Calculated properties

aluminum nitride, complex formed by hafnium incorporated on the aluminum sublattice and hafnium incorporated on the aluminum sublattice, charge +1, spin 1/2, about Cs symmetry, nucleus: Al with 4 N at 1.86 to 1.90 Å, 3.15 Å from the atom with the most spin, mean of 2 alike; HSE (remark: the isotropic part lacks core polarization); ²⁷Al isotropic hyperfine coupling constant: 15.9 MHz; ²⁷Al anisotropic hyperfine constant b (A∥ = a + 2b): 0.87 MHz
alpha-alumina, complex formed by carbon incorporated on the oxygen sublattice and gallium incorporated on the aluminum sublattice, charge +3, spin 1/2, about C1 symmetry, nucleus: Al with 5 O at 1.76 to 2.08 Å and 1 C at 2.16 Å, 2.16 Å from the atom with the most spin; DD-PBE0 on HSE06 geometries (remark: the isotropic part lacks core polarization); ²⁷Al isotropic hyperfine coupling constant: 29.2 MHz; ²⁷Al anisotropic hyperfine constant b (A∥ = a + 2b): 5.25 MHz